Within LAK with a full core hole on r2SCAN geometries, an O atom (of a hydroxyl; neighbours In at 2.26 Å (which has 5 O), In at 2.26 Å (6 O), In at 2.30 Å (5 O); H at 1.020 Å; 1.02 Å from the defect) at interstitial H (charge +1; as a hydroxyl; nearest metals In at 2.6 Å, In at 2.6 Å, In at 2.6 Å, In at 2.8 Å and Zn at 2.8 Å) in amorphous In-Zn oxide (In:Zn = 5:1) (remark: such values missed their lab check; a learned potential made the glass; includes a lasting rearrangement of the glass) is found to have an O K-edge XANES onset shift (same atom, with defect minus without) of 1.85 eV and an O K-edge XAS centroid shift vs. the same atom in the defect-free structure of 1.23 eV.